First-principles data

1. rhombohedral H2 Hf1 Se1 [R-3m], two-dimensional structure, 2 layers: PBEsol CBM effective mass 0.69 m0
2. tetragonal Fe1 Ga2 Ni5 [I4/mmm], (100) face, 3.7 Å film: PBEsol E_surf 1.92 J m-2
3. orthorhombic Cd1 S1 Te3 Zn3 [Amm2]: r2SCAN atomic volume 27.7 A^3/atom
4. cubic W (tungsten) [Pm-3n], (311) face, 3.6 Å film: r2SCAN mean NN distance 2.465 angstrom, height difference between the highest and lowest nuclei in the film 2.217 angstrom, shortest interatomic distance 2.390 angstrom
5. tetragonal Al2 Mo1 W1 [P4mm], (110) face, 4.6 Å film: r2SCAN+rVV10 average DOS within approximately ±0.2 eV of the Fermi level 0.341 states/eV per atom
6. rhombohedral Mg1 O8 S2 Sr1 [R-3], neutral O self-interstitial (O_i), 48-atom cell, from the pure elements: r2SCAN defect formation energy 2.95 eV
7. orthorhombic Bi1 In1 S3 [Pnma], (001) face, 6.5 Å film: HISS ionization potential 6.79 eV
8. tetragonal Al6 Cu1 Ru7 [P4/mmm]: vdW-DF-cx average DOS within approximately ±0.4 eV of the Fermi level 0.895 states/eV per atom